compound  symmetry  case  theory  remark  transverse Lorentz-force magnetoresistance Δρ/ρ (mean over three axes, B × MFP = 100 T nm) [%]  transverse Lorentz-force magnetoresistance Δρ/ρ (mean over three axes, B × MFP = 1000 T nm) [%]  longitudinal orbital MR ratio [ρ(B) − ρ(0)]/ρ(0) at Bℓ = 100 T nm, three-axis mean [%]  longitudinal orbital MR ratio [ρ(B) − ρ(0)]/ρ(0) at Bℓ = 1000 T nm, three-axis mean [%]
LaCuSn  No. 194  r2SCAN-relaxed structure  PBEsol + Boltzmann transport with a constant mean free path  not checked against measurements  2.9  82  0.49  9.1